First-principles data

CHF3 adsorbed on the clean β-Si3N4(0001) surface, coverage 0.67 per nm², intact by rev-vdW-DF2//r²SCAN+rVV10 (remark: not checked against measurements; the surface is metastable, as it has a lower form; at best metastable, as a reacted form is lower in r2SCAN+rVV10) -> adsorption energy (negative if bound) -0.73 eV
the aqueous equilibrium [Zn(NH3)2(H2O)4]²⁺ + NH3 ⇌ [Zn(NH3)3(H2O)3]²⁺ + H2O by r²SCAN-D4/SMD//B3LYP-D4 with no outer waters (remark: the same calculation in ωB97M-V/SMD missed its lab check; the method's mean absolute error on like measurements is 8.8 log units) -> base-10 logarithm of the binding constant K at 25 °C 4.3
monoclinic (P21/c) ZrO2 with Gd on 6.25% and Ga on 6.25% of cation sites and compensating vacancies on 3.12% of O sites, stress-free, one quasi-random Zr28Gd2Ga2O62 cell by LDA (remark: not checked against measurements) -> shortest edge length of the pseudo-cubic unit cell 5.104 Å, intermediate pseudocubic lattice constant 5.150 Å, longest pseudocubic lattice constant 5.264 Å
In-Ga-O in the amorphous phase (In:Ga at. ratio 1:1), O atom (bonded to 4 In; 3.26 Å from the defect) at interstitial H (charge +1; as a hydroxyl; nearest metals Ga at 2.4 Å, In at 2.7 Å, Ga at 2.8 Å, In at 2.9 Å and In at 3.1 Å) by HSE06 on r²SCAN geometries (remark: such values missed their lab check; a learned potential made the glass; includes a lasting rearrangement of the glass) -> C_Q (e²qQ/h) of ¹⁷O 1.58 MHz
In-Ga-O in the amorphous phase (In:Ga at. ratio 3:1), Ga atom (bonded to 5 O; 2.67 Å from the defect) at an O vacancy holding one H (charge +1; as H on metal; the missing O was bonded to 1 In and 2 Ga; nearest metals Ga at 2.1 Å, In at 2.3 Å, Ga at 2.7 Å, Ga at 3.3 Å and In at 3.5 Å) by HSE06 on r²SCAN geometries (remark: such values missed their lab check; a learned potential made the glass) -> NQCC C_Q for Ga-71 34.9 MHz
two-atom system of uncharged Lu and Os in free space, lowest electronic state found, head-on collision, by centre-of-mass energy by scalar-relativistic PBE0 (remark: not checked against measurements; lacks spin-orbit coupling, which matters here) -> apsis of the collision at 1 eV 1.781 Å, apsis of the collision at 3 eV 1.713 Å, apsis of the collision at 10 eV 1.575 Å, apsis of the collision at 30 eV 1.405 Å, apsis of the collision at 100 eV 1.184 Å
Al single atom on a free-standing 1H-MoTe2 monolayer with a single O-for-Te substitution in the top Te layer by rev-vdW-DF2 on r²SCAN+rVV10 geometries (remark: the same calculation in r2SCAN+rVV10 missed its lab check) -> adsorption energy at the most stable site, relative to the isolated atom (positive = bound) 2.51 eV, transition-state energy for penetration relative to the free atom 0.07 eV, lowest-energy-site energy with respect to an adatom on the pristine monolayer -1.19 eV, saddle-point energy for permeation through the sheet, relative to an adatom on the pristine sheet 1.40 eV
the reaction AlHF2* → AlHF* + F* on Al-terminated Al3Ta(110) by harmonic transition-state theory on rev-vdW-DF2 (remark: this method missed its lab check on barriers) -> decadic logarithm of the forward rate coefficient in s⁻¹ at 200 °C 5.8, decadic logarithm of the forward rate coefficient in s⁻¹ at 300 °C 7.2, decadic logarithm of the forward rate coefficient in s⁻¹ at 400 °C 8.1, log10 of the reverse rate constant in s⁻¹ at 300 °C, per site at unit coverages 13.1, log10 of the reaction probability per gas-surface collision at 300 °C 0.0
conversion of the ring species cyclo[C(CH2CH3)CH2CH2CHCHCH]* to cyclo[C(CH2CH3)CH2CHCHCHCH]* with release of H* onto Mo(111) by rev-vdW-DF2 (remark: this method missed its lab check) -> forward activation barrier from the adsorbed reactant 0.29 eV, ETS relative to the gas-phase reactant -2.27 eV
gaseous TeI2, name: tellurium diiodide by PBE0-D3(BJ)//ωB97X-D3(BJ) (remark: not checked against measurements; probably a little low, as the bonds to iodine come out too short) -> vertical electron affinity (VEA) 1.38 eV, anion VDE 3.29 eV
4H-SiC, V_Si–F_C, 4H polytype, charge -2, spin 1/2, on the hexagonal site of Si and the quasi-cubic site of C, about C1 symmetry, nucleus: C with 4 Si at 1.88 to 1.92 Å, 2.91 Å from the atom with the most spin by HSE06 -> ¹³C isotropic hyperfine parameter a_iso 19.4 MHz, ¹³C anisotropic hyperfine parameter b (A∥ = a + 2b) 3.74 MHz, integrated spin magnetization in the atom's Voronoi volume 0.035 electrons, l = 0 projected spin population in the atom's PAW sphere 0.003 electrons, atomic p spin population ρp (PAW sphere) 0.019 electrons
RuAl(110) (clean surface), F atom (bonded to C; one of 2 alike) of intact adsorbed CF3, coverage 1.00 per nm² by r²SCAN ΔSCF on r²SCAN+rVV10 geometries (remark: not checked against measurements; at best metastable, as a reacted form is lower) -> F 1s binding energy plus the adsorbate-free surface's work function minus the 1s binding energy of F bonded to H in gaseous HF -3.52 eV, F 1s BE shift, initial-state part (adsorbate-free surface WF added, reference: F bonded to H in gas-phase HF) 0.68 eV, final-state contribution to the F 1s core-level shift relative to F bonded to H in gas-phase HF, with the work function of the adsorbate-free surface added -4.20 eV
Ru_1 on Au(111) by PBEsol (remark: the same calculation in r2SCAN+rVV10 missed its lab check on barriers) -> minimum activation energy for surface diffusion by hopping 0.099 eV
α-quartz SiO2(0001) with a geminal silanol density of 9.7 nm⁻², surface O atom (bonded to H, and to O of the adsorbate; accepting an H bond from O, donating an H bond to O; 0.1 Å above the adsorbate-free surface's top heavy atom) beside reacted atomic O (turned into HO2 (with OH from the slab, on Si)), coverage 0.70 per nm² by r²SCAN on r²SCAN+rVV10 geometries (remark: other products may be lower) -> O Bader charge (ground state) -0.71 e
AlN(0001), with three F for every four top Al atoms, Cl atom (bonded to Al of the surface) of reacted SiCl4 (split into Cl3Si (on F) and Cl (on Al)), coverage 1.00 per nm² by r²SCAN+rVV10 (remark: the slab has an unscreened polarization field; other products may be lower) -> adsorbate–surface Cl–Al bond length 2.30 Å, height relative to the topmost heavy atom of the surface before adsorption 0.1 Å
Si–N bond-breaking reaction between HF and Si(NH2)2F-NHSiH3 (silicon nitride in the cluster approximation) under aqueous conditions, 6 further explicit waters, etchant at 1 mol/L, associative path by ωB97M-V/C-PCM//B3LYP-D4 (remark: this method missed its lab check) -> Gibbs free energy of the fourth intermediate (adduct) relative to the separated reactants at 25 °C -70.6 kJ mol⁻¹, Gibbs energy of the hydrogen-transfer transition state TS5 referenced to infinitely separated reactants at 25 °C -35.7 kJ mol⁻¹, Gibbs free energy of the fifth intermediate (adduct) relative to the separated reactants at 25 °C -35.7 kJ mol⁻¹, Gibbs energy of the sixth transition state relative to the separated reactants (H transfer, 25 °C) -25.5 kJ/mol, Gibbs free energy of intermediate 6 (adduct) relative to the separated reactants at 25 °C -24.9 kJ mol⁻¹, Gibbs energy of the seventh transition state relative to the separated reactants (Si-N breaks, 25 °C) -12.7 kJ/mol
reaction Ir(cod)* → Ir(cyclo[CH2CH2CHCHCH2CHCHCH])* + H* on Al/Ir-terminated IrAl(110), cod: 1,5-cyclooctadiene by harmonic transition-state theory on r²SCAN+rVV10//rev-vdW-DF2 (remark: the same calculation in rev-vdW-DF2 missed its lab check on barriers) -> decadic logarithm of the forward rate coefficient in s⁻¹ at 200 °C 2.8, decadic logarithm of the forward rate coefficient in s⁻¹ at 300 °C 4.5, decadic logarithm of the forward rate coefficient in s⁻¹ at 400 °C 5.7, log10 of the reverse rate constant in s⁻¹ at 300 °C, per site at unit coverages 3.4
Ag (Fm-3m, #225), decohesion at a (111) layer of copper atoms substituting for silver, 3.42 Cu per nm² or 1 per 4 primitive cells of the plane, neutral cell, cut between atomic planes 2.37 Å apart by r²SCAN (remark: not checked against measurements) -> relaxed work of separation W_sep (both surfaces combined) 1.954 J/m2
two-atom system of uncharged Zr and Mo in free space, lowest electronic state found, head-on collision, by centre-of-mass energy by scalar-relativistic PBE0 (remark: not checked against measurements) -> apsis of the collision at 1000 eV 0.661 Å, apsis of the collision at 3000 eV 0.4702 Å
Ge-I, P_Ge–B_Ge, at the measured lattice, charge 0, atom: Ge with 1 P at 2.45 Å and 3 Ge at 2.46 to 2.49 Å, 2.4 Å from the defect by HSE06 ΔSCF on r²SCAN geometries (remark: such values missed their lab check; one k-point can split like atoms by about 0.3 eV) -> Ge 2p core-level shift (CLS) referenced to the ideal bulk crystal 0.38 eV
gaseous Hf(NH2)3, name: triamidohafnium by ωB97X-D3(BJ) -> Hf–N distance (center to ligand) 2.044 Å, angle N-Hf-N 120 deg
amorphous InGaZnO4 with 6.9 OH/nm², bis(ethylcyclopentadienyl)ruthenium adsorbed on a full inhibitor layer of butanethiol (bound by BuSH + OH* → C4H9S* + H2O; 5.2 per nm²), 1.16 nm² cell by transition-state theory on rev-vdW-DF2//r²SCAN+rVV10 (remark: not checked against measurements; one patch of a glass that a learned potential made; the slab has a lower form; with estimated vibrations) -> log10 of the first-order rate constant for molecular desorption in s⁻¹ at 150 °C 12.1
amorphous WO3 with an OH density of 4.1 nm⁻², as a model of native W oxide, reaction O-H* + MoCl5 → O-MoCl4* + HCl at a full inhibitor layer of butylphosphonic acid (bound by BuPO3H2 + OH* → PC4H10O3* + H2O; 1.4 per nm²), 1.46 nm² cell by r²SCAN+rVV10 (remark: not checked against measurements; one patch of a glass that a learned potential made; the separated products may be too high) -> reaction energy including product desorption, relative to the separated reactants 0.66 eV
O vacancy with added 2 H near the interface of nitrided SiO2 on the polar faces of 4H-SiC, 0.9 Å into the amorphous SiO2 from interface 1, the Si face, (0001), of 4H-SiC against nitrided SiO2 by TASK (remark: one site in one model; shallow levels aren't counted) -> most stable defect charge state at the valence-band edge of 4H-SiC 2 e, q at EF = E_CBM (4H-SiC) 0.00 e